formula; system; theory; remark; result
HCOOH* → COOH* + H* on Rh(211) already carrying 5.6 × 10¹⁴ Cl adatoms/cm²; supercell area of 1.07 nm²; rev-vdW-DF2; "this method missed its lab check on clean surfaces' barriers; the barrier may be too high, as the path starts above the reactants' lowest state"; "activation energy from the adsorbed reactant 0.60 eV; transition-state energy relative to that on the clean surface, both referenced to the gas phase 0.87 eV"
surface reaction SiHCl3_ad → SiCl3_ad + H_ad on Si-terminated MoSi2(112) (tetragonal phase) in the presence of 6.5 coadsorbed Br per nm²; supercell area of 1.24 nm²; rev-vdW-DF2; "this method missed its lab check on clean surfaces' barriers; the surface itself rearranges; the layer rearranges into a lower form than its reference; the layer has a lower arrangement that the search missed; counts from the reactant's rearranged layer; the top may be too high, as its layer is in a higher form than the reactant's"; activation energy from the adsorbed reactant 1.57 eV
Ni(CO)3(ads) → Ni(CO)2(ads) + CO(ads) on Ni2Al3(10-11) with Al termination; -; r²SCAN+rVV10//rev-vdW-DF2; "the same calculation in rev-vdW-DF2 missed its lab check; a bond is so stretched that an adsorbate may be little more than its pieces"; activation energy from the adsorbed reactant 0.33 eV
the reaction SiH3Cl* → SiH2Cl* + H* on Si-terminated C54-TiSi2(111) precovered with 15.4 F per nm²; 1.36 nm² cell; rev-vdW-DF2; "this method missed its lab check on clean surfaces' barriers; the surface itself rearranges; the layer rearranges into a lower form than its reference; the layer has a lower arrangement that the search missed; the barrier may be too high, as the path starts above the reactants' lowest state; counts from the reactant's rearranged layer; the top may be too high, as its layer is in a higher form than the reactant's; may include a further rebuilding of the surface"; activation energy from the adsorbed reactant 2.23 eV